According to r2SCAN+rVV10, the reaction Mo(CO)6 → MoC6O6(NH2)* (in which the surface's Si-N bond parts, with what it took from the surface in brackets) at a full inhibitor layer of butanoic acid (bound by nPrCOOH + NH2* → C4H7O2* + NH3; 4.3 per nm²) on non-crystalline Si₃N₄ with 4.3 surface NH₂ and 4.3 surface NH per square nanometer (slab cell with a surface area of 1.16 nm²) (remark: an unconfirmed saddle; one patch of a glass that a learned potential made; the slab has a lower form) has a d_TS(O–Si), reacting atoms of 2.08 angstrom, a d_TS(C–N), reacting atoms of 1.46 angstrom and a d_TS(Si–N), reacting atoms of 2.03 angstrom.